Computed values

Compound; Symmetry; System; Theory; Remark; Result
Al₃InS₆; Cm, #8; +1% biaxial strain in the (001) plane; SCAN+rVV10; -; "strain energy 1.132 meV/atom; half-trace of the in-plane stress tensor (compression negative) 0.797 GPa"
Mo₃WO₁₂; P1, #1; +1.5% biaxial strain in the (001) plane; r2SCAN+SOC; -; "strain energy 1.293 meV/atom; half-trace of the in-plane stress tensor (compression negative) 0.918 GPa"
cotunnite HfO₂; Pnma, #62; +1.2% biaxial strain in the (001) plane; r²SCAN; -; "strain energy 3.857 meV/atom; half-trace of the in-plane stress tensor (compression negative) 5.081 GPa"
TeSe₂; C2, #5; -3% uniaxial strain along [010]; r2SCAN+D3(BJ); -; "strain energy 1.415 meV/atom; uniaxial stress σ (positive in tension) -0.554 GPa"
K₄IBrCl₂F₄; Amm2, #38; -4.5% biaxial strain in the (001) plane, other dimensions held; rev-vdW-DF2; -; "strain energy 19.36 meV/atom; half-trace of the in-plane stress tensor (compression negative) -3.195 GPa"
NaCl-type SnSe; -; +2.4% uniaxial strain along [110]; PET-OMAD-S (machine-learned potential); -; "strain energy 1.728 meV/atom; uniaxial stress σ (positive in tension) 0.890 GPa"
TiGeO₄; I-4m2, #119; +1% biaxial strain in the (001) plane; PET-OMAD-S (machine-learned potential); -; "strain energy 1.904 meV/atom; half-trace of the in-plane stress tensor (compression negative) 2.731 GPa"
HfSeTe; P3m1, #156; +3% biaxial strain in the (0001) plane; optB88-vdW; -; "strain energy 15.32 meV/atom; half-trace of the in-plane stress tensor (compression negative) 2.898 GPa"
InCl; Cmcm; +0.75% biaxial strain in the (001) plane; DFT-LDA; -; "strain energy -0.029 meV/atom; half-trace of the in-plane stress tensor (compression negative) 0.197 GPa"
In₂GaTeSe₂; P3m1, #156; -1.6% uniaxial strain along [11-20]; rVV10; -; "strain energy 1.306 meV/atom; uniaxial stress σ (positive in tension) -0.857 GPa"
GeSi₁₀C; P3m1, #156; -3% biaxial strain in the (0001) plane; HSE12s; -; "strain energy 25.68 meV/atom; half-trace of the in-plane stress tensor (compression negative) -8.051 GPa"
ZnO; P6₃mc, #186; -1% biaxial strain in the (11-20) plane; r²SCAN; -; "strain energy 1.367 meV/atom; half-trace of the in-plane stress tensor (compression negative) -1.827 GPa"
chalcopyrite AgAlS₂; -; -1.2% biaxial strain in the (001) plane; PET-OMAD-S (machine-learned potential); -; "strain energy 1.245 meV/atom; half-trace of the in-plane stress tensor (compression negative) -0.810 GPa"
HfZrO₄; I-4m2, #119; +0.75% biaxial strain in the (001) plane; r²SCAN; -; "strain energy 1.341 meV/atom; half-trace of the in-plane stress tensor (compression negative) 2.163 GPa"
Al₃P₂As; P3m1, #156; +0.75% biaxial strain in the (0001) plane; PET-OMat-S (machine-learned potential); -; "strain energy 1.294 meV/atom; half-trace of the in-plane stress tensor (compression negative) 1.258 GPa"
CaTiF₆; Fm-3m, #225; +1% uniaxial strain along [110]; r²SCAN; -; "strain energy 0.187 meV/atom; uniaxial stress σ (positive in tension) 0.346 GPa"
β-GaS; -; -1.5% uniaxial strain along [0001]; rev-vdW-DF2; -; "strain energy 0.773 meV/atom; uniaxial stress σ (positive in tension) -0.515 GPa"
CsRb2BiF6; R3; +1% biaxial strain in the (0001) plane, other dimensions held; GGA-PBEsol; -; "strain energy 0.990 meV/atom; half-trace of the in-plane stress tensor (compression negative) 0.659 GPa"
CaZn₂P₂; P-3m1, #164; -1.5% biaxial strain in the (0001) plane; GGA-PBEsol; -; "strain energy 5.236 meV/atom; half-trace of the in-plane stress tensor (compression negative) -2.945 GPa"
Cd₄S₂SeTe; R3m, #160; +1.5% uniaxial strain along [1-100]; BEEF-vdW; -; "strain energy 0.659 meV/atom; uniaxial stress σ (positive in tension) 0.593 GPa"
La₂Y₂O₄TeSe; Amm2, #38; +1% biaxial strain in the (001) plane; r²SCAN; -; "strain energy 2.357 meV/atom; half-trace of the in-plane stress tensor (compression negative) 1.853 GPa"
zincblende SiGe; F-43m, #216; +2% biaxial strain in the (110) plane; DFT-LDA; -; "strain energy 9.655 meV/atom; half-trace of the in-plane stress tensor (compression negative) 3.616 GPa"
SiP; P-3m1, #164; +2% biaxial strain in the (0001) plane; optB88-vdW; -; "strain energy 9.079 meV/atom; half-trace of the in-plane stress tensor (compression negative) 3.369 GPa"
CsKNaSb; P-3m1, #164; -4.5% uniaxial strain along [11-20]; GGA-PBEsol; -; "strain energy 6.693 meV/atom; uniaxial stress σ (positive in tension) -1.208 GPa"
rocksalt CaO; Fm-3m, #225; +1% biaxial strain in the (110) plane; r²SCAN; -; "strain energy 1.922 meV/atom; half-trace of the in-plane stress tensor (compression negative) 2.449 GPa"
SrCuSeF; P4/nmm; +2% uniaxial strain along [110], other dimensions held; PET-OMAD-S (machine-learned potential); -; "strain energy 2.100 meV/atom; uniaxial stress σ (positive in tension) 1.860 GPa"
fluorite CdF₂; Fm-3m, #225; -0.75% uniaxial strain along [111]; r²SCAN; -; "strain energy 0.196 meV/atom; uniaxial stress σ (positive in tension) -0.540 GPa"
A15 Ta3Au; Pm-3n; +1% uniaxial strain along [001], other dimensions held; EAM (force field); -; "strain energy 1.687 meV/atom; uniaxial stress σ (positive in tension) 2.832 GPa"
Fe₂CrCSn; P4/mmm, #123; -1.5% uniaxial strain along [001]; HSE; doubtful; "strain energy 1.570 meV/atom; uniaxial stress σ (positive in tension) -2.555 GPa"
Ti₃Mo₂Si₂C₇; R3m, #160; -1.5% biaxial strain in the (0001) plane; SevenNet-0 (machine-learned potential); -; "strain energy 3.477 meV/atom; half-trace of the in-plane stress tensor (compression negative) -3.112 GPa"
V₆Mo; R-3, #148; -1.5% biaxial strain in the (0001) plane; MACE-MPA-0 (machine-learned potential); -; "strain energy 3.384 meV/atom; half-trace of the in-plane stress tensor (compression negative) -2.818 GPa"
B₃N₂P; I-4m2, #119; +4.5% uniaxial strain along [100]; DFT-LDA; -; "strain energy 25.63 meV/atom; uniaxial stress σ (positive in tension) 23.56 GPa"